VTaCu₆S₈ (No. 216) by r2SCAN -> V/N 20 Å3/atom
Sn₃Cs₃SiCl₁₃ (No. 147) by HSEsol -> V/N 45 Å3/atom